Computed values

K₂Cu₉S₆ in No. 6
functional: DFT-r2SCAN
ρ_calc: 4.35 g/cc
energy of cohesion: 3.67 eV per atom
electronic DOS g(EF): 0.196 per eV per atom

Pb₂O(SeO₄) in No. 12
functional: DFT-r2SCAN
ρ_calc: 7.17 g/cc
decomposition energy ΔEd (compound minus competing phases): -15 meV per atom
energy of cohesion: 3.91 eV per atom

Pr2Co2Si2I in C2/c
functional: DFT-r2SCAN
ρ_calc: 6.10 g/cc
decomposition energy ΔEd (compound minus competing phases): 11 meV per atom
electronic DOS g(EF): 0.20 per eV per atom

Pd₁₃Tl₃ in No. 229
functional: DFT-r2SCAN
ρ_calc: 12.86 g/cc
decomposition energy ΔEd (compound minus competing phases): 22 meV per atom
energy of cohesion: 3.89 eV per atom
electronic DOS g(EF): 0.86 per eV per atom

NaBiF4 in P4/mmm
functional: DFT-r2SCAN
ρ_calc: 5.99 g/cc

NdNiSb in No. 194
functional: DFT-r2SCAN
ρ_calc: 7.91 g/cc
decomposition energy ΔEd (compound minus competing phases): 45 meV per atom
electronic DOS g(EF): 0.45 per eV per atom

Ti3Rh9Pt6H2 in C222
functional: DFT-r2SCAN
ρ_calc: 14.00 g/cc
decomposition energy ΔEd (compound minus competing phases): 15 meV per atom
energy of cohesion: 5.58 eV per atom
electronic DOS g(EF): 0.86 per eV per atom

K2NaInBr6 in P21/c
functional: DFT-r2SCAN
ρ_calc: 3.63 g/cc
decomposition energy ΔEd (compound minus competing phases): -5 meV per atom
energy of cohesion: 2.90 eV per atom